Calculated properties

DFT (r2SCAN) run on Ti6Ga2O [Fm-3m, No. 225] finished: G_VRH = 59.76 GPa, Young's modulus (Voigt–Reuss–Hill average) = 157.8 GPa, elastic stiffness constant C11 = 183.1 GPa, elastic stiffness constant C12 = 127.8 GPa, elastic stiffness constant C44 = 99.52 GPa, isotropic Poisson ratio (VRH) = 0.320